Calculated properties

V2CuGa(010) surface (P2_1/m, No. 11), 4.7 Å film / HSE06 (remark: doubtful: it includes the strain energy of another functional's geometry) / surface energy 2.07 J m-2
Ca5Zn4Ga(101) surface (P4/mmm, No. 123), 7.1 Å film / r²SCAN / surface energy 0.92 J m-2